Computed values

* S_Ni at the (110) twin boundary of MnP-type NiSi, replacing the most tightly squeezed nickel atom, one solute atom for every 0.68 nm²: r²SCAN (remark: not checked against measurements) segregation energy from a substitutional site in bulk NiSi (negative if bound) -0.03 eV